Computed values

formula; space group; method; result
cubic BeMg26O27(100) slab; No. 225; r²SCAN+rVV10; surface energy per unit area 1.23 J/m2
Ca23ZnSb8(BO3)8; P3; r²SCANh; "computed energy gap including spin-orbit interaction 1.54 eV; calculated density 3.45 g/cm3; energy above the lowest-energy combination of other phases 15 meV atom⁻¹"